Computed values

* NaZn2BO3F2 [C2], external pressure of 5 GPa: r²SCAN (remark: doubtful) enthalpy with the R32 phase taken as zero -83.26 meV per atom
* hexagonal YAlO3, external pressure of 4 GPa: r²SCAN enthalpy with the R32 phase taken as zero -147.2 meV per atom
* ilmenite-type MgSnO3 [R-3], at 5 GPa: rigid-ion Morse (force field) enthalpy with the R32 phase taken as zero 20.19 meV per atom